First-principles data

At the r²SCAN+rVV10 shifted to the HSE06 gap level, C10H15AuClOP [P-1, #2] shows a n∞ of 1.81, an electronic contribution to the dielectric constant of 3.29, a refractive index at 589 nm of 1.86, a long-wavelength birefringence of 0.192, an optical birefringence at 589 nm of 0.217 and a νd of 26. At the r²SCAN+rVV10 shifted to the HSE06 gap level, Cs2NaBi [Cmcm, #63] shows a n∞ of 2.81, an electronic contribution to the dielectric constant of 7.88, a refractive index at 589 nm of 3.45, a long-wavelength birefringence of 0.221, an optical birefringence at 589 nm of 1.452 and an optical absorption edge at 1 μm⁻¹ (direct transitions only) of 0.86 eV. According to r²SCAN+rVV10 shifted to the HSE06 gap, C15H17AgN2O2S [P-1, #2] has a n∞ of 1.77, an electronic contribution to the dielectric constant of 3.14, a refractive index at 589 nm of 1.81, a long-wavelength birefringence of 0.215, an optical birefringence at 589 nm of 0.241 and a νd of 25. According to r²SCAN shifted to the HSE06 gap, K3Pu(PO4)2 [P21/m] has a n∞ of 1.63, an electronic contribution to the dielectric constant of 2.64, a refractive index at 589 nm of 1.64, a long-wavelength birefringence of 0.008, an optical birefringence at 589 nm of 0.009 and a νd of 71. According to r²SCAN+U shifted to the HSE06 gap, Mg6CoO8 [Fm-3m, #225] has a n∞ of 1.92, an electronic contribution to the dielectric constant of 3.69, a refractive index at 589 nm of 2.00, a νd of 15, an optical absorption edge at 1 μm⁻¹ (direct transitions only) of 3.56 eV and a computed absorption onset relative to the band gap of 0.13 eV. At the r²SCAN shifted to the HSE06 gap level, CaIrF6 [C2/m, #12] shows a n∞ of 1.52, an electronic contribution to the dielectric constant of 2.32, a refractive index at 589 nm of 1.56, a long-wavelength birefringence of 0.040, an optical birefringence at 589 nm of 0.073 and an optical absorption edge at 1 μm⁻¹ (direct transitions only) of 2.23 eV. At the r²SCAN+rVV10 shifted to the HSE06 gap level, K2YGaBr6 [R3] shows a n∞ of 1.84, an electronic contribution to the dielectric constant of 3.39, a refractive index at 589 nm of 1.90, a long-wavelength birefringence of 0.021, an optical birefringence at 589 nm of 0.022 and a νd of 19. At the r²SCAN+U shifted to the HSE06 gap level, KFeCrF6 [C2/c] shows a n∞ of 1.46, an electronic contribution to the dielectric constant of 2.13, a refractive index at 589 nm of 1.47, a long-wavelength birefringence of 0.022, an optical birefringence at 589 nm of 0.025 and a νd of 56.